{"formula": "HfZr₂IrAu₂Al₃", "sg": "Amm2", "case": "(010) surface plane, terminated by Zr over Au", "xc": "r2SCAN", "work function Φ [eV]": 3.47}
{"formula": "TiS₂", "sg": "P6₃/mmc", "case": "(0001) surface plane, terminated by S over Ti", "xc": "r²SCAN+rVV10", "Δz of surface S (positive away from the slab center) [Å]": 0.01}
{"formula": "alpha-Tl₂Te₂O₅", "case": "neutral Tl monovacancy, lattice site 4e, (x, y, z) = (0.27, 0.55, 0.01), at the Tl-rich chemical potential", "xc": "r²SCAN+rVV10", "formation energy before relaxation [eV]": 2.88, "Δμ_tot [μ_B]": 1}
{"formula": "K₃Au₃Sb₂", "sg": "R3̄m", "case": "interstitial K, in the growth environment that most promotes this defect", "xc": "r²SCAN+rVV10 with HSE06 band edges", "defect formation energy with EF halfway between the VBM and CBM [eV]": 0.81}
{"formula": "brannerite-type ZnV₂O₆", "sg": "C2/m", "case": "self-trapped electron", "xc": "r2SCAN", "energy gain upon self-trapping [eV]": 0.42, "Ec − Et [eV]": 1.14, "strain energy of the distorted lattice [eV]": 0.72, "barrier height for site-to-site hopping [eV]": 0.13}
{"formula": "KGeO(PO4)", "sg": "Pna21", "case": "K vacancy, site 4a at 0.11 0.19 0, in the growth that favours it most", "xc": "r²SCAN with HSE06 band edges", "remark": "further charges may be stable", "defect formation energy with EF halfway between the VBM and CBM [eV]": 0.04}
{"formula": "Ni₀.₇₆₂Co₀.₂₃₈Si₂", "sg": "Fm3̄m", "case": "random alloy", "xc": "r2SCAN", "formation energy [eV atom⁻¹]": -0.40}
{"formula": "TaH₂", "sg": "Fm3̄m", "case": "(111) surface plane, terminated by H over Ta", "xc": "r2SCAN", "γ_surf [J m-2]": 1.06}
{"formula": "PtGeSeS₂", "sg": "C2/m", "case": "(001) surface plane, terminated by S over Ge", "xc": "r²SCAN+rVV10", "Δz of surface S (positive away from the slab center) [Å]": -0.01}
{"formula": "KBePO4", "sg": "Pna21", "case": "C on O's site, site 4a at 0.01 0.59 0.01", "xc": "DD-RSH-CAM", "E(2+/1+) - E_VBM [eV]": 3.54, "E_CBM - E(2+/1+) [eV]": 6.60, "E(1+/0) - E_VBM [eV]": 6.19, "E_CBM - E(1+/0) [eV]": 3.95, "E(0/1−) - E_VBM [eV]": 6.38, "E_CBM - E(0/1−) [eV]": 3.75}
{"formula": "Cd5TeS4", "sg": "I-4m2", "case": "In on Cd's site, site 4e at 0 0 0.19", "xc": "HSE06", "E(1+/0) - E_VBM [eV]": 1.36, "E_CBM - E(1+/0) [eV]": 0.02}
{"formula": "diamond (C)", "case": "substitutional Mg paired with substitutional As", "xc": "r2SCAN", "lowest energy found at a separation of 2.52 Å relative to the nearest-neighbor pair (charge state -1) [eV]": 0.01, "lowest energy found at a separation of 2.95 Å relative to the nearest-neighbor pair (charge state -1) [eV]": 0.25, "lowest energy found at a separation of 3.56 Å relative to the nearest-neighbor pair (charge state -1) [eV]": 0.76}
{"formula": "BaAu₂S₂", "sg": "I4₁/amd", "case": "(001) surface plane, terminated by half a layer of Au over BaS₂, from the bulk band edges", "xc": "HSE06", "VBM depth below vacuum [eV]": 5.09}
{"formula": "MnPO₄", "sg": "Pnma", "case": "neutral P monovacancy, P-rich regime", "xc": "r²SCAN+U", "formation energy before relaxation [eV]": 15.33, "Δμ_tot [μ_B]": 1}
{"formula": "MgAgAs-type TiPtGe", "case": "substitutional P on the Ge site", "xc": "DD-RSH-CAM", "remark": "further charges may be stable", "E(1+/0) - E_VBM [eV]": 1.38, "E_CBM - E(1+/0) [eV]": 0.02}
{"formula": "TiNb₂Se₆", "sg": "C2/m", "xc": "r²SCAN+rVV10", "layer thickness between outermost atomic planes [Å]": 3.31, "relaxation strain of the exfoliated layer [%]": 0.0, "interlayer distance in the bulk crystal [Å]": 6.20, "shortest interlayer contact [Å]": 3.57}